First-principles data

Q: What does a collision-limit estimate on ωB97M-V//PBE0-D3(BJ) give for the gas-phase reaction Hf(OMe)3(OiPr) → Hf(OMe)2(OiPr) + OMe (remark: not checked against measurements)?
A: The log10 of an upper bound on the high-pressure rate constant in s⁻¹ (200 °C) is -33.4, the log10 of an upper bound on the high-pressure rate constant in s⁻¹ (300 °C) is -24.0 and the log10 of an upper bound on the high-pressure rate constant in s⁻¹ (400 °C) is -17.4.

Q: What does r2SCAN-D4//PBE0-D3(BJ) give for the gas-phase reaction InMe2(OiPr) → InHMe2 + Me2CO (remark: not checked against measurements)?
A: The reaction enthalpy at 298 K is 95.7 kJ/mol.

Task: estimate the transition-state theory on r2SCAN+rVV10 (no better than guessing on published processes) result for the initial uptake of HfCl4 after the inhibitor bis(dimethylamino)dimethylsilane (100 Pa; a full layer wherever it stays) on bare Cu(111) surface relative to amorphous Ta$_{2}$O$_{5}$ with 4.7 OH nm⁻² (P$_{prec}$ = 10 Pa) (remark: this method missed its lab check on sticking probabilities; first steps on ideal surfaces, not a film's selectivity; one patch of a glass that a learned potential made; the limits are for a further step that takes 1 s or no time; the slab has a lower form; this approach missed its lab check on selectivity).
Answer: lower limit of log10 of the uptake rate on Cu(111) over that on Ta2O5 (150 °C) 11.7 and upper limit of log10 of the uptake rate on Cu(111) over that on Ta2O5 (150 °C) 14.7

Q: What does rev-vdW-DF2 give for the reaction CHCHC(CC)CHCHCC* + O* → CCHC(CC)CHCHCC* + OH* on Ru(0001) (remark: this method missed its lab check)?
A: The activation barrier from the separately adsorbed reactants is 1.38 eV.

Task: estimate the B2GP-PLYP-D3(BJ)//ωB97X-D3(BJ) result for the gas-phase dissociative ionization e⁻ + Co(C2Me2)(CO)(NO) → Co(C2Me2)(CO) + NO⁺ + 2 e⁻ (C2Me2: 2-butyne) (remark: not checked against measurements; spin-contaminated; an electronic state is unsure).
Answer: thermochemical threshold energy at 0 K 11.69 eV

Q: What does PBE0-D3(BJ)/SMD//B3LYP-D4 give for the aqueous-phase Si-H cleavage reaction between HF and the SiH(SiH$_{3}$)$_{2}$-H cluster representing silicon (with 3 extra explicit water molecules and 1 M etchant, via an associative route) (remark: this method missed its lab check)?
A: The Gibbs energy of the reactant complex relative to the separated reactants (25 °C) is 28.6 kJ/mol, the Gibbs energy of the first transition state relative to the separated reactants (Si-F forms and 2 H transfers, 25 °C) is 84.1 kJ/mol, the Gibbs energy of the intermediate relative to the separated reactants (adduct, 25 °C) is 84.2 kJ/mol and the Gibbs energy of the product complex relative to the separated reactants (25 °C) is -12.9 kJ/mol.

Task: estimate the scalar-relativistic CCSD(T) result for an isolated neutral Rb–Rb atom pair (zero of energy at infinitely separated atoms, lowest electronic state obtained) (remark: not checked against measurements).
Answer: interaction energy (0.7 Å apart) 694.0 eV, interaction energy (0.8 Å apart) 440.1 eV, interaction energy (0.9 Å apart) 294.4 eV, interaction energy (1 Å apart) 202.7 eV, interaction energy (1.1 Å apart) 141.7 eV and interaction energy (1.2 Å apart) 101.0 eV

Q: What does HSE06 on r2SCAN+rVV10 geometries give for wz-AlN with a cation-site Y concentration of 50% (stress-free, one Al$_{24}$Y$_{24}$N$_{48}$ SQS, most favourable unconstrained ferroelectric reversal path identified in a cell of 48 f.u.) (remark: not checked against measurements)?
A: The switching barrier is 27.4 meV per formula unit.